First-principles data

Within HSE06 + Boltzmann transport with a constant relaxation time, orthorhombic Zr2Ni3Si4 in Cmce, No. 64 (r2SCAN structure, axes a < c < b) (remark: the same calculation in r2SCAN missed its lab check on Hall coefficients for a constant mean free path; a component's sign depends on the scattering that is assumed; so anisotropic that a polycrystal's value can lie far from the mean) is found to have a normal Hall coefficient at 295 K (low field along a, negative for n-type conduction) of 15.2 ×10⁻¹⁰ m³/C, an ordinary RH at 295 K (H ∥ b, low-field limit, negative if electron-like) of 2.65 ×10⁻¹⁰ m³/C, a low-field ordinary Hall coefficient RH at 295 K for B ∥ c of 1.31 ×10⁻¹⁰ m³/C and a low-field ordinary Hall constant at 295 K, averaged over field directions (positive if hole-like) of 6.38 ×10⁻¹⁰ m³/C. Within r²SCAN + Boltzmann transport with electron-phonon scattering, Au3In in Pmmn (axes a < c < b) (remark: this method missed its lab check on Hall coefficients for a constant mean free path; may not be converged) is found to have a normal Hall coefficient at 295 K (low field along a, negative for n-type conduction) of -0.307 ×10⁻¹⁰ m³/C, an ordinary RH at 295 K (H ∥ b, low-field limit, negative if electron-like) of -0.263 ×10⁻¹⁰ m³/C, a low-field ordinary Hall coefficient RH at 295 K for B ∥ c of 0.070 ×10⁻¹⁰ m³/C, a low-field ordinary Hall constant at 295 K, averaged over field directions (positive if hole-like) of -0.167 ×10⁻¹⁰ m³/C and a Hall mobility μH limited by electron-phonon scattering (T = 295 K, from orientationally averaged quantities) of 1.5 cm²/Vs. Within r²SCAN+SOC + Boltzmann transport with a constant mean free path, monoclinic IrTe2 in C2/m, No. 12 (r2SCAN structure, axes b < c < a) (remark: the same calculation in r2SCAN missed its lab check; so anisotropic that a polycrystal's value can lie far from the mean) is found to have a low-field ordinary Hall constant at 295 K, averaged over field directions (positive if hole-like) of -4.21 ×10⁻¹⁰ m³/C. Within r²SCAN + Boltzmann transport with a constant relaxation time, orthorhombic La3Ni4Si4 in Immm, No. 71 (r2SCAN structure, axes a < b < c) (remark: this method missed its lab check on Hall coefficients for a constant mean free path; a component's sign depends on the scattering that is assumed) is found to have a normal Hall coefficient at 295 K (low field along a, negative for n-type conduction) of 1.69 ×10⁻¹⁰ m³/C, an ordinary RH at 295 K (H ∥ b, low-field limit, negative if electron-like) of 4.26 ×10⁻¹⁰ m³/C, a low-field ordinary Hall coefficient RH at 295 K for B ∥ c of -1.37 ×10⁻¹⁰ m³/C and a low-field ordinary Hall constant at 295 K, averaged over field directions (positive if hole-like) of 1.53 ×10⁻¹⁰ m³/C.